LDA (VWN) gives Bi substituting for Si in Pd2Si (space group Fm-3m) (1 in 8) a near-Fermi-level density of states (DOS, window half-width ≈ 0.4 eV) of 0.518 states/eV per atom.
HSE06 predicts that Mn2MoB4 (space group Immm) has a near-Fermi-level density of states (DOS, window half-width ≈ 0.4 eV) of 0.246 states/eV per atom, a spin polarisation near the Fermi level of 13.34 % and a maximum site-projected spin moment of 2.991 Bohr magnetons.
AM05 predicts that substitutional Fe on the vanadium site (Fe_V) (next to 2 Al, 6 Cr and 6 V) in AlCr5V6 (space group Immm) (16.7% Fe-doped) has a near-Fermi-level density of states (DOS, window half-width ≈ 0.4 eV) of 0.874 states/eV per atom.
HSE12 gives K substituting for Li in Rb2LiCdF6 (space group Fm-3m) (1 in 4) a near-Fermi-level density of states (DOS, window half-width ≈ 0.4 eV) of 0.302 states/eV per atom.
vdW-DF2 predicts that the neutral H interstitial (H_i) in W3Ge (space group Pm-3n) (32-site supercell) has a near-Fermi-level density of states (DOS, window half-width ≈ 0.4 eV) of 0.474 states/eV per atom.
rev-vdW-DF2 gives Sc substituting for Nb (site 3 of 3) in Nb3WS8 (space group Cm) (1 in 12) a near-Fermi-level density of states (DOS, window half-width ≈ 0.4 eV) of 0.508 states/eV per atom.
rev-vdW-DF2 gives substitutional Zr on the Ta site (Zr_Ta) in W3Ta (space group P4/mmm) (substituted fraction x = 1/8) a near-Fermi-level density of states (DOS, window half-width ≈ 0.4 eV) of 0.432 states/eV per atom.
r2SCAN predicts that a neutral Ti vacancy (site 1 of 3) in HfTi5Ga6 (space group Immm) (36-atom cell) has a near-Fermi-level density of states (DOS, window half-width ≈ 0.4 eV) of 0.663 states/eV per atom.
mBEEF gives C15 TaCo2 (space group Fd-3m) a near-Fermi-level density of states (DOS, window half-width ≈ 0.4 eV) of 0.933 states/eV per atom, a spin polarisation near the Fermi level of 22.08 % and a maximum site-projected spin moment of 1.360 Bohr magnetons.
r2SCAN predicts that a neutral Pd vacancy defect (Vac_Pd) (next to 2 In, 8 Pd and 2 W) in InPd6W (space group P4/mmm) (32-site supercell) has a near-Fermi-level density of states (DOS, window half-width ≈ 0.4 eV) of 0.627 states/eV per atom.
r2SCAN predicts that HfScSb (space group P4/nmm) has a near-Fermi-level density of states (DOS, window half-width ≈ 0.4 eV) of 0.746 states/eV per atom.
PBEsol+D3(BJ) gives infinite-layer CuCaO2 a near-Fermi-level density of states (DOS, window half-width ≈ 0.4 eV) of 0.194 states/eV per atom.